Simulation summary

DFT-PBEsol predicts that the (110) surface of Sr2GeN2 in Cmce (4.8 Å film) has an E_surf of 0.71 J m-2.

DFT-r2SCAN gives the tetragonal BeZn4S5 (100) surface in I-4m2, #119 (t_film = 3.7 Å) a valence band maximum below the vacuum level of 6.23 eV.

SevenNet-0 (machine-learned potential) gives tetragonal Ti2IrSi2 in P4/mbm, #127 an incompressibility of 157 GPa.

DFT-r2SCAN predicts that neutral B in an interstitial position (B_i) in monoclinic Hf2Nb2CN3 in P2/m, #10 (simulation box of 32 atoms) has a DOS within ~0.4 eV of EF of 0.302 states/eV per atom.

DFT-r2SCAN gives the neutral Au vacancy (VAu) in orthorhombic Ca3Pd2Au in Cmmm, #65 (24-atom supercell, referenced to the pure elements) an energy of formation of 1.53 eV.

B3LYP gives a Cr atom occupying a Pb lattice site (CrPb) in pyrite-type lead(IV) oxide (substitution level 1/8) (remark: doubtful: the moment doesn't fit the electron count, so bands are partly filled on this k-mesh) a calculated HOMO-LUMO energy gap ΔEHL of 0.000 eV, a total spin moment per cell of 1.75 μ_B and a max. atomic spin moment ms of 1.883 μ_B.

HISS gives the (100) surface of BeHg2Te3 in Cmc21 (13.1 Å film) a valence band maximum below the vacuum level of 5.65 eV.

DFT-HSE06 predicts that a Ti atom occupying a Sc lattice site (TiSc) (site 1 of 3) in monoclinic Sc3GaAl4N8 in Cm, #8 (substitution level 1/6) has a length of lattice vector a of 20.99 angstrom, a unit-cell parameter b of 3.257 angstrom, a c-axis length of 5.720 angstrom, a mean dopant–neighbour distance over the 4 closest atoms of 2.027 angstrom and a ΔV/V (per-atom volumes) of -0.770 %.

DFT-HSE06 predicts that a Ni atom occupying an Al lattice site (NiAl) in Rh2O3(II)-type aluminium oxide (substitution level 1/16) has a length of lattice vector a of 7.043 angstrom, a unit-cell parameter b of 4.787 angstrom, a c-axis length of 4.922 angstrom, a mean dopant–neighbour distance over the 6 closest atoms of 1.954 angstrom and a ΔV/V (per-atom volumes) of 0.314 %.

DFT-HSE06 gives YS2 in P-1 a VRH shear modulus G of 32.87 GPa, a Young's modulus (Voigt–Reuss–Hill average) of 86.12 GPa, a νH of 0.310, a polycrystalline longitudinal elastic wave velocity vl of 5.670 km/s, a speed of sound (shear waves, polycrystal) of 2.977 km/s and a Debye temperature from elastic wave velocities of 349.4 K.

DFT-HSE06 gives neutral interstitial Al (Al_i) in trigonal InAlPSb in P3m1, #156 (simulation box of 36 atoms) a DOS within ~0.4 eV of EF of 0.190 states/eV per atom.

PET-OMat-S (machine-learned potential) gives hexagonal Ti4C2SSe in P-6m2, #187 an atomic volume of 13.0 Å³/atom.